First-principles data

compound  symmetry  functional  calculated band gap [eV]
monoclinic Hf<sub>5</sub>Ti<sub>3</sub>Cr<sub>6</sub>  Pm  HSE12s  0.00